Computed values

Crystal, Symmetry, Case, Method, Remark, Result
a-InGaO (In:Ga = 2:1), -, "O atom (bonded to 3 In and 1 Ga at 1.92 to 2.39 Å), sample 5, generated by quenching, no defect introduced", r2SCAN with semicore states, such values missed their lab check; a learned potential made the glass, quadrupole coupling C_Q of ¹⁷O 2.57 MHz
bare TiN(100) surface, -, "surface Ti atom (bonded to 5 N, and to Al of the adsorbate; 0.1 Å below the adsorbate-free surface's top heavy atom) beside the adsorbed product of the step AlMe3 → AlMe2* + Me*, at a coverage of 0.86/nm²", r2SCAN ΔSCF on r2SCAN+rVV10 geometries, "its lab check passed, but had no case like this; the program warned about the relaxation's electronic state; its calibration, in a metal, may not carry over; the product may have lower forms", "core-level Ti 2p3/2 binding energy (from the Fermi level, calibrated to one measured line) 454.66 eV"
α-PbO2-type TiO2 with 2 W for Ti and 1 Ti vacancy in 16 formula units, -, "lowest arrangement found, stress-free", LDA, the same calculation in r2SCAN+rVV10 missed its lab check; these methods wrongly put other TiO2 phases below rutile; the α-PbO2-type cell's phonons weren't tested, energy relative to the rutile phase 3.1 meV per formula unit
hafnium zirconium oxide (HfZrO4), "Pc, monoclinic", "Ta–Sr complex (Ta_Hf–Sr_Hf), polar orthorhombic phase, alternating Hf/Zr (001) layers, charge state -1", r²SCAN, "such values missed their lab check, which had only other elements", initial-state Zr 3d binding-energy shift from the perfect crystal (one atom 3.3 Å from the defect's centre) -0.41 eV
"Ru(0001), with a quarter layer of O in hcp hollows (2×2)", -, "band of the bend of CH bonded to two C and Pt (the 2nd highest in wavenumber of 7 such; one mode per cell) at the reacting site after the step Pt(MeCp)Me3 → Pt(MeCp)Me2* + Me*, 1.0 nm² cell", GGA-PBEsol, such values missed their lab check in r2SCAN+rVV10; the product may have lower forms, harmonic wavenumber 1179 cm-1
elementary step NH3(ad) → NH2(ad) + H(ad) on acac-modified Rh(211) (ligand density 1.7 nm⁻²), -, "1.78 nm² cell, acac: acetylacetonate", r2SCAN+rVV10//rev-vdW-DF2, the same calculation in rev-vdW-DF2 missed its lab check on clean surfaces' barriers; the slab's lower magnetic state isn't used; the clean surface's cell may differ in width, "energy of the transition state less that on the clean surface, both relative to the gas 0.09 eV"
rhombohedral BaTiO3, R3m, Mo on Ba's site, r²SCAN, the spin is unsure; this charge state isn't settled, "local moment on the Mo atom (charge +3, in its PAW sphere) 0.86 μB; local moment on the Mo atom (charge +2, in its PAW sphere) 1.68 μB; local moment on the Mo atom (charge +1, in its PAW sphere) 2.51 μB"
lead zirconium titanium oxide (Pb2ZrTiO6), "R3m, rhombohedral", "Mn atom occupying a Zr lattice site, each chemical potential set to the energy per atom of the pure element", HSE06, a hybrid suits this metal reservoir poorly; not checked against measurements, formation energy with Fermi level at valence band top (charge -3) 11.97 eV